Crystal & Symmetry & System & Functional & Atomic volume [Å³ per atom] \\
\hline
cubic ordered Sn0.125Si0.875 & P-43m & +0.5% isotropic strain within the (001) plane & MACE-MPA-0 (machine-learned potential) & 22.3 \\